{"compound": "amorphous SiO2", "system": "one He atom", "method": "r2SCAN on r2SCAN+rVV10 geometries", "remark": "not checked against measurements; a learned potential made the glass", "solution energy at the lowest site (from the free gas, negative if bound, median over 5 cells) [eV]": -0.01}
{"compound": "vitreous Si₃N₄", "system": "one Ne atom", "method": "r2SCAN+rVV10", "remark": "not checked against measurements; a learned potential made the glass", "solution energy at the lowest site (from the free gas, negative if bound, median over 5 cells) [eV]": 0.13, "solution energy at the lowest site with zero-point energy (from the free gas, negative if bound, median over 5 cells) [eV]": 0.16}
{"compound": "borophosphosilicate glass with three B and two P to 14 Si (modelled as Si28B6P4O75)", "system": "one Kr atom", "method": "r2SCAN on r2SCAN+rVV10 geometries", "remark": "not checked against measurements; the glass is a bond-switching model", "solution energy at the lowest site (from the free gas, negative if bound, median over 5 cells) [eV]": 0.02}
{"compound": "hydrogenated amorphous silicon nitride (SiN:H) with 20% H (modelled as Si44N62H26)", "system": "one NH3 molecule", "method": "PBE0-D3(BJ) on r2SCAN+rVV10 geometries", "remark": "not checked against measurements; the glass is a bond-switching model; for the intact gas, which may also react with the glass; in some cells counted from a lower form of the glass", "solution energy at the lowest site (from the free gas, negative if bound, median over 5 cells) [eV]": -0.83}
{"compound": "OSG (SiCOH) with one methyl group per three Si atoms (modeled as Si₃₀C₁₀O₅₅H₃₀)", "system": "one Ne atom", "method": "rev-vdW-DF2 on r2SCAN+rVV10 geometries", "remark": "not checked against measurements; the glass is a bond-switching model", "solution energy at the lowest site (from the free gas, negative if bound, median over 5 cells) [eV]": -0.09}
{"compound": "hydrogenated amorphous silicon, with 10% H (modelled as H12Si108)", "system": "one H2 molecule", "method": "PBE0-D3(BJ) on r2SCAN+rVV10 geometries", "remark": "not checked against measurements; a learned potential made the glass", "solution energy at the lowest site (from the free gas, negative if bound, median over 5 cells) [eV]": -0.09}
{"compound": "a-SiOCN (11 at.% H, Si₄₀O₄₀N₁₈C₁₀H₁₄ supercell)", "system": "one HF molecule", "method": "PBE0-D3(BJ) on r2SCAN+rVV10 geometries", "remark": "not checked against measurements; the glass is a bond-switching model; for the intact gas, which may also react with the glass", "solution energy at the lowest site (from the free gas, negative if bound, median over 5 cells) [eV]": -0.68}
{"compound": "a-SiOC (9 at.% C, H-free, Si₄₂C₁₀O₆₄ supercell)", "system": "one Cl2 molecule", "method": "rev-vdW-DF2 on r2SCAN+rVV10 geometries", "remark": "not checked against measurements; the glass is a bond-switching model; for the intact gas, which may also react with the glass", "solution energy at the lowest site (from the free gas, negative if bound, median over 5 cells) [eV]": -0.63}
{"compound": "amorphous hydrogenated silicon carbonitride (a-SiCN:H) containing 21 at.% hydrogen (Si₄₆N₃₂C₂₆H₂₈ model)", "system": "one CO2 molecule", "method": "r2SCAN+rVV10", "remark": "not checked against measurements; the glass is a bond-switching model; for the intact gas, which may also react with the glass; in some cells counted from a lower form of the glass", "solution energy at the lowest site (from the free gas, negative if bound, median over 5 cells) [eV]": -0.44, "solution energy at the lowest site with zero-point energy (from the free gas, negative if bound, median over 5 cells) [eV]": -0.42}